Computed values

Task: estimate the r2SCAN meta-GGA result for N1 S3 Sc8 Se4 in R-3m, #166.
Answer: reflectance (450 nm) 22 %, reflectance (550 nm) 32 %, reflectance (633 nm) 49 % and reflectance (650 nm) 51 %

Task: estimate the r2SCAN+rVV10 result for Eu3 In2 P4 in Pnnm, #58.
Answer: log moment slope with log volume 0.00 and hydrostatic bulk modulus 51.5 GPa

Task: estimate the r2SCAN+rVV10 result for Cl6 Cs3 P1 in P2_1/c, #14.
Answer: energy above hull 88 meV/atom, cohesive energy 3.05 eV/atom and density 3.13 g/cm³

Q: What does r2SCAN meta-GGA give for Co2 Y1 Zn3 in Imma, #74?
A: The electrons per atom (filled shells, Y 4d) is 2.5, the band centre from the Fermi level (filled shells, Y 4d) is -2.31 eV, the electrons per atom (filled shells, Co 3d) is 8.0, the band centre from the Fermi level (filled shells, Co 3d) is -1.98 eV, the electrons per atom (filled shells, Zn 3d) is 10 and the band centre from the Fermi level (filled shells, Zn 3d) is -7.40 eV.

Q: What does r2SCAN meta-GGA give for Ca2GeSi2 in C2/m?
A: The absorption of a small sphere in water (400 to 700 nm) is 13 μm²/μm³ and the absorption of a small sphere in water (700 to 1350 nm) is 5.9 μm²/μm³.

Q: What does r2SCAN meta-GGA give for Al1 Ba2 Ga3 Zn4 in P-4m2, #115?
A: The elastic constant (C11) is 106 GPa, the elastic constant (C12) is 13.1 GPa, the elastic constant (C13) is 38.9 GPa, the elastic constant (C33) is 82.5 GPa, the elastic constant (C44) is 46.3 GPa and the elastic constant (C66) is 26.6 GPa.

Q: What does r2SCAN meta-GGA give for Cr1 O4 Pd1 in I4_1md, #109?
A: The interband ε2 (3 eV) is 7.7 and the interband ε2 (5 eV) is 12.

Q: What does r2SCAN+rVV10 give for La8GeBi3Te4 in R-3m?
A: The formation energy is -1.58 eV/atom.

Task: estimate the r2SCAN meta-GGA result for K2NaPu3O12 in R-3m.
Answer: nearest neighbours (Pu–O) 1.79 Å, nearest neighbours (K–O) 2.71 Å and nearest neighbours (Na–O) 2.84 Å

Q: What does r2SCAN meta-GGA give for Gd1 H3 O12 S3 in P6_3, #173?
A: The energy above hull is 0.0 meV/atom, the cohesive energy is 4.54 eV/atom and the density is 3.45 g/cm³.

Q: What does r2SCAN+rVV10 give for Cs3CaPb2Cl9 in P-3m1?
A: The mean Bader basin volume (Cs) is 42.3 Å³, the mean Bader basin volume (Ca) is 12.6 Å³, the mean Bader basin volume (Pb) is 22.6 Å³ and the mean Bader basin volume (Cl) is 35.8 Å³.

Q: What does HSE06 hybrid DFT give for zirconia in Pnma, #62?
A: The computed band gap is 5.12 eV.
When ZrO2 (phase not stated) is measured, the band gap is 5.8 eV (gate oxide).